Simulation summary

AlLiK2H6 (space group R-3m, #166) | DFT-r2SCAN | rate of change of the band gap with pressure: 115 meV/GPa | calculated dE_g/d ln V: -3.26 eV | calculated change in the smallest direct energy gap per unit volumetric strain: -3.71 eV | bulk modulus −V(∂P/∂V): 28.4 GPa
Al3YC3 (space group P63/mmc, #194) | DFT-r2SCAN | rate of change of the band gap with pressure: -9.1 meV/GPa | calculated dE_g/d ln V: 1.53 eV | calculated change in the smallest direct energy gap per unit volumetric strain: 1.70 eV | bulk modulus −V(∂P/∂V): 167 GPa